Simulation summary

Q: What does r²SCAN give for In6N2P2SbAs (space group P1)?
A: The volume is 23 Å³ per atom.

Task: estimate the r²SCAN result for Hg2STe (space group I-42d).
Answer: volume 30 Å³ per atom